| formula | space group | system | method | remark | theoretical direct band gap [eV] |
|---|---|---|---|---|---|
| CdThF6 (cadmium thorium fluoride) | No. 225 | with the lattice vectors of CaThF6 | DFT-HSE06 | - | 8.173 |
| LaY2O4I | No. 123 | with the lattice vectors of LaSb2O4I | DFT-HSE06 | - | 3.128 |
| Zr3PtS4Se2Te2 | No. 1 | - | rev-vdW-DF2 | - | 0.477 |
| FrNS3 | No. 160 | - | DFT-r2SCAN | doubtful: the gap is so narrow that the bands may be crossed or inverted | 0.041 |